{"formula": "Ga₂PdTe₄", "sg": "I4/m, #87", "xc": "r²SCANh", "calculated smallest direct gap [eV]": 1.87, "theoretical density [g/cc]": 5.99, "formation energy with respect to competing phases [meV/atom]": 9}
{"formula": "TaLiCs₂O₄", "sg": "Fddd, #70", "xc": "r²SCANh", "calculated smallest direct gap [eV]": 5.64, "theoretical density [g/cc]": 4.98, "formation energy with respect to competing phases [meV/atom]": 108}
{"formula": "B3ON2H", "sg": "Cm", "xc": "DFT-HSE06", "calculated smallest direct gap [eV]": 6.36}
{"formula": "InSiAsO₆", "sg": "P4₂nm, #102", "xc": "DFT-HSE06", "calculated smallest direct gap [eV]": 3.20, "calculated band gap in the presence of spin-orbit coupling [eV]": 3.20, "theoretical density [g/cc]": 5.99, "formation energy with respect to competing phases [meV/atom]": 255}